Simulation summary

AlInAsSb [Pmn2_1], (110) slab, 15.0-Å-thick slab; optB86b-vdW (remark: doubtful: it includes the strain energy of another functional's geometry); surface energy 0.59 J/m²